DD-r2SCAN predicts that interstitial Pt in zinc-blende GaAs (F-43m) (in its lowest form at each charge) has a (+/0) defect level above the top of the valence band of 0.24 eV, a pressure coefficient of ε(+1/0) − EV of -23 meV/GPa and a pressure coefficient of the depth of the (+1/0) charge transition level below the conduction band edge of 136 meV/GPa. DFT-HSE06 gives the Pt(Ta) defect in B-O5Ta2 (remark: spin-orbit coupling matters here, and is left out; less sure for a partly filled d or f shell; a charge may not be stable; an unsure finite-size correction; the host's gap is unsure) a (3-/5-) defect level above the top of the valence band of 4.53 eV and a (3-/5-) defect level below the bottom of the conduction band of 0.22 eV. dielectric-dependent range-separated hybrid r2SCAN gives an extra Ni atom on the S side of free-standing Janus monolayer WSSe in the 2H phase (remark: such values missed their lab check) a (+/0) defect level above the top of the valence band of 0.68 eV, a (+/0) defect level below the bottom of the conduction band of 2.08 eV and an absolute (+1/0) transition level (vacuum level = 0) of -5.44 eV. r2SCAN+rVV10 with HSE06 band edges + a hydrogenic model with r2SCAN's band mass gives interstitial Al in galena (PbS) (Fm-3m) (remark: a lower state may be missing; spin-orbit coupling matters here, and is left out; this method missed its lab check) a (3+/2+) defect level above the top of the valence band of 0.80 eV, a (3+/2+) defect level below the bottom of the conduction band of 0.01 eV, a (2+/+) defect level above the top of the valence band of 0.80 eV, a (2+/+) defect level below the bottom of the conduction band of 0.00 eV, a (+/0) defect level above the top of the valence band of 0.80 eV and a (+/0) defect level below the bottom of the conduction band of 0.00 eV. DD-r2SCAN gives S on N's site next to a vacancy of Ga in wurtzite GaN (P63mc) (net spin 2 μB at charge 0 and 1 μB at charge -1) a (0/-) defect level above the top of the valence band of 1.82 eV and a (0/-) defect level below the bottom of the conduction band of 1.88 eV. rev-vdW-DF2 predicts that Si on S's site in free-standing monolayer 1T-ZrS2 (remark: depends on the cell's size; a carrier spreads over the cell; one charge is never the lowest in HSE06 (negative U); such values missed their lab check) has a (0/-) defect level above the top of the valence band of 1.69 eV, a (0/-) defect level below the bottom of the conduction band of -0.56 eV and an absolute (0/-1) transition level (vacuum level = 0) of -4.90 eV. DFT-HSE06 predicts that the Si(Mg) defect in ordered Mg0.25Zn0.75Se (#215) (alloy with ordered site occupancies) (remark: the host's gap may be too narrow) has a (2+/0) defect level above the top of the valence band of 1.98 eV and a (2+/0) defect level below the bottom of the conduction band of 0.66 eV. DFT-HSE06 gives the W(Pb) defect in O6Pb2TiZr (#160) (3a site, CN = 9 (O), d_avg = 2.77 Å) (remark: spin-orbit coupling matters here, and is left out; less sure for a partly filled d or f shell; a charge may not be stable; the host's gap is unsure) a (3-/4-) defect level above the top of the valence band of 3.64 eV and a (3-/4-) defect level below the bottom of the conduction band of 0.28 eV. DFT-HSE06 gives the N(O)–Sc(Mg) pair in MgO (#225) (global-minimum configuration found for each charge state) (remark: the pair may not be bound; not checked against measurements) a (2+/+) defect level above the top of the valence band of 0.42 eV, a pressure coefficient of ε(+2/+1) − EV of -20 meV/GPa and a pressure coefficient of the depth of the (+2/+1) charge transition level below the conduction band edge of 85 meV/GPa. G₀W₀@r2SCAN + r2SCAN relaxation energies gives the Ce(Al) defect in ordered Sc0.125Al0.875N (#8) (ordered compound, not a random alloy, Wyckoff site 2a, 4 × N at d_avg = 1.91 Å) (remark: less sure for a partly filled d or f shell; the host's gap may be too narrow; a doubtful quasiparticle; not converged with the cell's size; not checked against measurements) a (+/0) defect level above the top of the valence band of 2.89 eV. HISS predicts that the Mo(Ga) defect in beta-Ga2O3 (gallium site having 6 oxygen neighbours, mean distance 2.00 Å, excess of spin-up over spin-down worth 2 μB at charge +1 and 3 μB at charge 0) (remark: this method missed its lab check) has a (+/0) defect level above the top of the valence band of 3.58 eV and a (+/0) defect level below the bottom of the conduction band of 1.81 eV. DD-RSH-CAM gives the H(i) defect in stibnite S3Sb2 (remark: a lower state may be missing; this method missed its lab check) a (+/-) defect level above the top of the valence band of 1.33 eV and a (+/-) defect level below the bottom of the conduction band of 0.49 eV. DFT-r2SCAN gives the Sn(C)–v(C) pair in diamond (C) (global-minimum configuration found for each charge state) a (-/2-) defect level above the top of the valence band of 2.71 eV, a pressure coefficient of ε(-1/-2) − EV of 4 meV/GPa and a pressure coefficient of the depth of the (-1/-2) charge transition level below the conduction band edge of 1 meV/GPa. G₀W₀@r2SCAN + r2SCAN+rVV10 relaxation energies predicts that the Au(i) defect in 1T-HfS2 (remark: not converged with the cell's size; a lower state may be missing; spin-orbit coupling matters here, and is left out; less sure for a partly filled d or f shell; a charge may not be stable; not checked against measurements) has a (3+/2+) defect level above the top of the valence band of 0.41 eV. r2SCAN with HSE06 band edges gives the Ni(i) defect in CN4Si2 (#41) (remark: a lower state may be missing; less sure for a partly filled d or f shell; a charge may not be stable; an unsure finite-size correction; the carriers may be the host's own; the host's gap may be too narrow) a (2-/3-) defect level above the top of the valence band of 5.73 eV and a (2-/3-) defect level below the bottom of the conduction band of 0.04 eV. r2SCAN with HSE06 band edges predicts that the Si(i) defect in ordered In0.5Al0.5P (#115) (remark: a lower state may be missing) has a (2+/0) defect level above the top of the valence band of 1.18 eV and a (2+/0) defect level below the bottom of the conduction band of 1.09 eV. DD-PBE0 on r2SCAN geometries predicts that an additional cobalt atom in the amorphous La2O3 matrix (mean over the most stable site of each cell) (remark: not checked against measurements; a learned potential made the glass; charge or spin leaves the guest in some cells; this method may prefer other sites) has a (+/0) defect level above the top of the valence band of 4.27 eV. HISS predicts that the Ge(Si)–H(i) pair in β-N4Si3 (#176) (total magnetic moment 1 μB for q = 0 and 0 μB for q = -1) (remark: it has rearranged away from the named sites; one charge is never the lowest (negative U); this method missed its lab check) has a (0/-) defect level above the top of the valence band of 2.94 eV and a (0/-) defect level below the bottom of the conduction band of 3.69 eV. DFT-HSE06 gives interstitial C in 3C-SiC (F-43m) (net spin 1 μB at charge +1 and 2 μB at charge 0) (remark: the spin is unsure) a (+/0) defect level above the top of the valence band of 1.74 eV and a (+/0) defect level below the bottom of the conduction band of 0.49 eV. r2SCAN with HSE06 band edges + a hydrogenic model with r2SCAN's band mass predicts that the S(Sb) defect in ordered AlSb0.125As0.875 (#216) (alloy with ordered site occupancies) (remark: this method missed its lab check) has a (+/0) defect level above the top of the valence band of 1.62 eV and a (+/0) defect level below the bottom of the conduction band of 0.03 eV. DD-r2SCAN predicts that the C(O)–Y(Hf) pair in monoclinic HfO2 (#14) (global-minimum configuration found for each charge state) (remark: not checked against measurements) has a (2+/0) defect level above the top of the valence band of 3.51 eV, a pressure coefficient of ε(+2/0) − EV of 22 meV/GPa and a pressure coefficient of the depth of the (+2/0) charge transition level below the conduction band edge of -14 meV/GPa. r2SCAN with HSE06 band edges gives Co on Y's site in rhombohedral YOF (R-3m) (remark: less sure for a partly filled d or f shell; the carriers may be the host's own; a charge may not be stable; the host's gap may be too narrow; this method missed its lab check) a (2-/3-) defect level above the top of the valence band of 6.18 eV and a (2-/3-) defect level below the bottom of the conduction band of 0.46 eV. DFT-HSE06 predicts that P on N's site in Al7BN8 (Cm) (an ordered alloy, on the 2a site with 1 B + 3 Al neighbours at a mean 1.83 Å) (remark: the host's gap may be too narrow) has a (4+/2+) defect level above the top of the valence band of 1.08 eV, a (4+/2+) defect level below the bottom of the conduction band of 3.97 eV, a (2+/0) defect level above the top of the valence band of 1.29 eV and a (2+/0) defect level below the bottom of the conduction band of 3.75 eV. r2SCAN with HSE06 band edges gives a vanadium atom occupying an indium lattice site in ordered In0.25Al0.75P (#215) (alloy with ordered site occupancies) (remark: less sure for a partly filled d or f shell; the host's gap may be too narrow; this method missed its lab check) a (+/0) defect level above the top of the valence band of 0.33 eV, a (+/0) defect level below the bottom of the conduction band of 2.07 eV, a (0/-) defect level above the top of the valence band of 2.06 eV and a (0/-) defect level below the bottom of the conduction band of 0.34 eV.